| Formula | Symmetry | Case | Theory | Remark | Result | observed |
|---|---|---|---|---|---|---|
| Ti4CdAu | Pmmn | 2 + 2 superlattice | mBEEF | - | density of states N(E) averaged over approximately E_F ± 0.4 eV 0.882 states/eV per atom | - |
| Zr2Mn2Zn6CuHg | R3m | 2 + 2 superlattice | r²SCAN | - | density of states N(E) averaged over approximately E_F ± 0.4 eV 0.571 states/eV per atom; spin polarisation in the vicinity of the Fermi level -53.84 %; highest spin moment of any atom 3.683 μ_B | - |
| ordered YSi1.5Ge1.5 | C2/m, no. 12 | 2:2 superlattice | r²SCAN | - | density of states N(E) averaged over approximately E_F ± 0.4 eV 0.326 states/eV per atom | - |
| CdHgRu4P2 | C2/m | 2 + 2 superlattice | r²SCAN | - | density of states N(E) averaged over approximately E_F ± 0.4 eV 0.646 states/eV per atom | - |
| PbPd3 | Pm-3m, no. 221 | - | vdW-DF3-opt2 | - | density of states N(E) averaged over approximately E_F ± 0.4 eV 0.471 states/eV per atom | - |
| NbCrB3 | C2/m | 2 + 2 superlattice | optPBE-vdW | - | density of states N(E) averaged over approximately E_F ± 0.4 eV 0.472 states/eV per atom; spin polarisation in the vicinity of the Fermi level 1.98 %; highest spin moment of any atom 1.122 μ_B | - |
| AlRe2V2W | Pm, no. 6 | 2:2 superlattice | HISS+SOC | - | density of states N(E) averaged over approximately E_F ± 0.4 eV 0.349 states/eV per atom | - |
| Pt3Co | Pm-3m, no. 221 | - | r²SCAN | - | density of states N(E) averaged over approximately E_F ± 0.4 eV 0.793 states/eV per atom; spin polarisation in the vicinity of the Fermi level -17.34 %; highest spin moment of any atom 2.289 μ_B; element-resolved orbital moment for the most magnetic element 0.075 μ_B | ordered moment = 1.64 μB (L1_2 ordered, for Co, bulk, chemically ordered, polarized neutron scattering) |
| CoFeBaP2 | I-4m2, no. 119 | - | LDA | - | density of states N(E) averaged over approximately E_F ± 0.4 eV 0.582 states/eV per atom | - |
| Sc3AsS2 | Immm, no. 71 | - | PBEsol | - | density of states N(E) averaged over approximately E_F ± 0.4 eV 0.437 states/eV per atom | - |
| CoNiGa2 | P4/mmm | 1 + 1 superlattice | mBEEF | - | density of states N(E) averaged over approximately E_F ± 0.4 eV 0.436 states/eV per atom | - |
| vanadium digermanide | I4/mmm, no. 139 | - | optPBE-vdW | - | density of states N(E) averaged over approximately E_F ± 0.4 eV 0.527 states/eV per atom | - |
| L12 AgPt3 | Pm-3m, no. 221 | - | vdW-DF-cx | - | density of states N(E) averaged over approximately E_F ± 0.4 eV 0.887 states/eV per atom | - |
| Cu2MoTi3 | P4/mmm, no. 123 | - | HSE06 | - | density of states N(E) averaged over approximately E_F ± 0.4 eV 0.832 states/eV per atom | - |
| W4RuRhAg2 | Pmma | 2 + 2 superlattice | rVV10 | - | density of states N(E) averaged over approximately E_F ± 0.4 eV 0.756 states/eV per atom | - |
| Ta5Nb5Mn2 | Pmmm | 1 + 1 superlattice | MS2 | - | density of states N(E) averaged over approximately E_F ± 0.4 eV 0.992 states/eV per atom | - |
| MnCoPtGa | F-43m | - | PBEsol | - | density of states N(E) averaged over approximately E_F ± 0.4 eV 0.355 states/eV per atom; spin polarisation in the vicinity of the Fermi level 28.77 %; highest spin moment of any atom 3.366 μ_B | - |
| Na2TiAlTe4 | P-3m1 | 1 + 1 superlattice | vdW-DF2 | - | density of states N(E) averaged over approximately E_F ± 0.4 eV 0.455 states/eV per atom; spin polarisation in the vicinity of the Fermi level 73.05 %; highest spin moment of any atom 0.871 μ_B | - |
| NiPdSi | P4/nmm, no. 129 | - | AM05 | - | density of states N(E) averaged over approximately E_F ± 0.4 eV 0.177 states/eV per atom | - |
| TaCo | Pm-3m | - | PBEsol | not the ground state | density of states N(E) averaged over approximately E_F ± 0.4 eV 1.146 states/eV per atom; spin polarisation in the vicinity of the Fermi level -8.29 %; highest spin moment of any atom 1.296 μ_B | - |
| LaCo | P63/mmc | - | AM05 | doubtful: the run may have ended in a false, metastable or unconverged electronic or spin state | density of states N(E) averaged over approximately E_F ± 0.4 eV 1.086 states/eV per atom; highest spin moment of any atom 0.000 μ_B | - |
| Ru2SiGe | P-3m1 | 3 + 3 superlattice | PBEsol | - | density of states N(E) averaged over approximately E_F ± 0.4 eV 0.230 states/eV per atom | - |
| Ti4CN | I-4m2, no. 119 | 1:1 superlattice | r2SCAN+rVV10 | - | density of states N(E) averaged over approximately E_F ± 0.4 eV 0.530 states/eV per atom | - |
| In2Au | P63/mmc, no. 194 | - | r²SCAN | - | density of states N(E) averaged over approximately E_F ± 0.4 eV 0.356 states/eV per atom | - |